KYSeS (space group C2/m, No. 12) was studied in vdW-DF2, where its mixing enthalpy with respect to P-3m1 KYS2 and P-3m1 KYSe2 equals 6.999 meV/atom.